Within r2SCAN+rVV10, Ag3AsS4 (Pmn21) is found to have a total magnetic moment per atom of 0.00 μB/atom.
Within r2SCAN+U, MoBAs₂O₉ (P4cc) (remark: the magnetic order is undecided) is found to have a total magnetic moment per atom of 0.00 μB/atom.
Mn₃CrO₈ (C2/m) was studied in r2SCAN+U, where its total magnetic moment per atom equals 0.42 μB/atom.
Fe₅O₆F₂ (C2) was studied in r2SCAN+U, where its total magnetic moment per atom equals 0.31 μB/atom.
KScGeS4 (P21) was studied in r2SCAN+rVV10, where its total magnetic moment per atom equals 0.00 μB/atom.
CsTl4Cl5 (Cmcm) was studied in GGA-PBE, where its total magnetic moment per atom equals 0.00 μB/atom.
Within GGA-PBE, LaBi₃O₂S₄ (Pmma) is found to have a total magnetic moment per atom of 0.00 μB/atom.
Within r²SCAN, Nd₃Ta₂N₆ (I4/mmm) (remark: 4f moments left out) is found to have a total magnetic moment per atom of 0.00 μB/atom.